Computed values

MgPd₂Ga₂ (P4/mbm); r²SCAN; Pd-4d N(EF) per eV per Pd atom 0.15; Ga-4s N(EF) per eV per Ga atom 0.069; Ga-4p N(EF) per eV per Ga atom 0.28
La₄SbPTe₂ (P2/m); r2SCAN+rVV10; Te-5p N(EF) per eV per Te atom 0.075
HfMn₃Pt₁₂ (P4/mmm); r²SCAN; Hf-5d N(EF) per eV per Hf atom 0.21; Mn-3d N(EF) per eV per Mn atom 0.19; Pt-5d N(EF) per eV per Pt atom 0.75
Cu₅InGe (P4/mmm); r²SCAN; Cu-3d N(EF) per eV per Cu atom 0.11; In-5s N(EF) per eV per In atom 0.094; In-5p N(EF) per eV per In atom 0.53; Ge-4s N(EF) per eV per Ge atom 0.058; Ge-4p N(EF) per eV per Ge atom 0.50